First-principles data

## C13H11Cl2NO4 (space group P-1)
HSE06 results
computed E_g^dir: 2.38 eV
computed SOC-corrected band gap: 2.29 eV

## pyroxmangite (MnSiO3) (space group P-1, triclinic)
HSE06 results
computed E_g^dir: 4.34 eV

## monoclinic AuSbO4 (space group C2/c, monoclinic)
HSE06 results
computed E_g^dir: 3.83 eV
computed SOC-corrected band gap: 3.67 eV
computed SOC-corrected minimum direct gap: 3.71 eV

## double perovskite ErNaCs2Br6
HSE06 results
remark: 4f levels left out
computed E_g^dir: 5.63 eV